compound; case; theory; remark; d_min(Hf–F) [Å]; distance from Hf to its farthest bonded F neighbor [Å]; length of the Hf-N bond to the adsorbed species [Å]
fluorinated m-HfO2(-111) slab with 18.3 F atoms per nm² of surface; "surface Hf atom (bonded to 6 F, and to N of the adsorbate; 0.2 Å below the adsorbate-free surface's top heavy atom) beside intact adsorbed HfCp(NMe2)3, surface concentration Γ = 0.76 nm⁻²"; r2SCAN+rVV10; "the surface is metastable, as it has a lower form; a bond of the surface opens"; 1.91; 2.28; 2.12